crystal, space group, theory, result
SnI2O6F2, No. 4, r²SCAN+rVV10, spontaneous polarization 2.8 μC cm⁻²; switching energy barrier ΔE (upper limit) 4.6 meV per atom; upper bound to the double-well depth of the polar distortion 4.6 meV per atom; ideal polarisation reversal field (upper limit) 27.9 MV/cm; energy of the nonpolar reference structure relative to the polar phase 4.6 meV per atom
ordered MgTe0.75S0.25, No. 31, r²SCAN+rVV10, spontaneous polarization 46.2 μC cm⁻²; switching energy barrier ΔE (upper limit) 86.2 meV per atom; upper bound to the double-well depth of the polar distortion 86.2 meV per atom; ideal polarisation reversal field (upper limit) 23.5 MV/cm; energy of the nonpolar reference structure relative to the polar phase 86.2 meV per atom
Bi3O4F, No. 5, r2SCAN, spontaneous polarization 6.7 μC cm⁻²; switching energy barrier ΔE (upper limit) 0.2 meV per atom; upper bound to the double-well depth of the polar distortion 0.2 meV per atom; energy of the nonpolar reference structure relative to the polar phase 0.2 meV per atom
Ag2ZnScF7, No. 44, r2SCAN, spontaneous polarization 3.2 μC cm⁻²; switching energy barrier ΔE (upper limit) 0.2 meV per atom; upper bound to the double-well depth of the polar distortion 0.2 meV per atom; energy of the nonpolar reference structure relative to the polar phase 0.2 meV per atom
Na2NiO2, Cmc21, r²SCAN+U, spontaneous polarization 6.0 μC cm⁻²; switching energy barrier ΔE (upper limit) 2.4 meV per atom; upper bound to the double-well depth of the polar distortion 2.4 meV per atom; ideal polarisation reversal field (upper limit) 8.8 MV/cm; energy of the nonpolar reference structure relative to the polar phase 2.4 meV per atom
SrGa4O7, No. 31, r2SCAN, spontaneous polarization 84.1 μC cm⁻²; switching energy barrier ΔE (upper limit) 42.5 meV per atom; upper bound to the double-well depth of the polar distortion -11.4 meV per atom; ideal polarisation reversal field (upper limit) 19.2 MV/cm; energy of the nonpolar reference structure relative to the polar phase -11.4 meV per atom
Ba5In4Te4S7, No. 44, r²SCAN+rVV10, spontaneous polarization 18.2 μC cm⁻²; switching energy barrier ΔE (upper limit) 141 meV per atom; upper bound to the double-well depth of the polar distortion 141 meV per atom; ideal polarisation reversal field (upper limit) 64.7 MV/cm; energy of the nonpolar reference structure relative to the polar phase 141 meV per atom